Simulation summary

compound & space group & functional & result \\
\hline
Cd2In3 & I-43d, #220 & r2SCAN meta-GGA & volumetric mass density 6.88 g cm⁻³; E_coh 1.76 eV per atom; N(EF) 0.45 per eV per atom \\
Ti5ReOs4 & R-3m, #166 & r2SCAN meta-GGA & volumetric mass density 13.44 g cm⁻³; formation energy ΔEcp relative to the most competing phases 5 meV/atom; E_coh 7.04 eV per atom; N(EF) 0.28 per eV per atom \\